* h-BN in P63/mmc, no. 194, substitutional Be impurity at the B site neighboring a vacancy on the N sublattice (BeB–VN), at the measured lattice, charge +1, spin 1/2, about Cs symmetry, nucleus: B with 2 N at 1.38 Å, with the most spin, mean of 2 alike: r2SCAN on HSE06 geometries (remark: this charge is never the stable one; in a test radical the isotropic part was over 25% off the all-electron value) a_iso(¹¹B) 111 MHz, b(¹¹B) (A∥ = a + 2b) 18.6 MHz
* transition state 3 of the Si(GeH3)(OH)F-GeH3 + HF2⁻ reaction in water (Si–Ge scission pathway, cluster model of SiGe), 3 further explicit waters, etchant at 1 mol/L, associative path; at this point: H transfer: ωB97M-V/SMD//B3LYP-D4 IAO atomic charge at the Si centre 1.62 e, IAO atomic charge on the departing Ge atom -0.14 e
* α-cristobalite SiO2(101) with 4.9 single silanols per nm², band of the bend of CH bonded to two C and Hf (mixed with the Si-O stretch of OH bonded to Si; the 5th highest in wavenumber of 6 such; 5 modes per cell) at the reacting site after the step O-H* + HfCp2Cl2 → O-Hf(C5H5)2Cl* + HCl, 1.6 nm² cell: DFT-PBEsol (remark: not checked against measurements; the product may have lower forms; rough, from few k-points) in-plane IR intensity per cell (x + y) 110 km/mol
* zinc-blende ZnS in F-43m, interstitial Al: hybrid DFT (HSE06) (remark: the guest may have taken a host atom's site; this charge state isn't settled) distance between Al and its nearest neighbor S in the +3 charge state 2.24 angstrom, distance between Al and its nearest neighbor S in the +1 charge state 2.36 angstrom
* V_O near the a-La2O3/a-SiO2 interface, 6.0 Å deep in the a-SiO2 layer measured from interface 1, bonded to 2 Si: TASK (remark: one site in one model; one charge is only metastable; the same calculation in HSE06 missed its lab check) (+2/+1) charge transition level above the a-La2O3 VBM -0.10 eV, (+2/0) charge transition level above the a-La2O3 VBM -0.20 eV, (+1/0) charge transition level above the a-La2O3 VBM -0.31 eV, (0/-1) charge transition level above the a-La2O3 VBM 6.00 eV, (0/-2) charge transition level above the a-La2O3 VBM 5.04 eV
* anatase TiO2 with 2 Zn for Ti and 4 Ta for Ti in 12 formula units, lowest arrangement found, stress-free: r2SCAN+rVV10 (remark: this method missed its lab check; these methods wrongly put other TiO2 phases below rutile) total-energy difference (this phase minus rutile) 39.5 meV per formula unit
* wurtzite AlN with 25% Sr and 25% Sn on the cation sublattice, zero stress, one Al24Sr12Sn12N48 special quasirandom structure (SQS): DFT (LDA) (remark: not checked against measurements) unit-cell dimension a 3.405 angstrom, c lattice parameter 5.348 angstrom
* gaseous Si(CH2SiMe3)Cl3, name: trichloro(trimethylsilylmethyl)silane: binary-encounter-Bethe (BEB) theory on Hartree-Fock orbitals with an ωB97M-V threshold (remark: this method missed its lab check) peak electron-impact total ionization cross section (TICS) 25.4 Å²